Computed values

Task: estimate the vdW-DF result for ordered LaAl0.5In0.5Se2 (space group Pm) (remark: doubtful: it includes the strain energy of another functional's geometry).
Answer: ΔH_mix relative to LaInSe2 (Pmc21) and LaAlSe2 (Pmc21) 10.67 meV per atom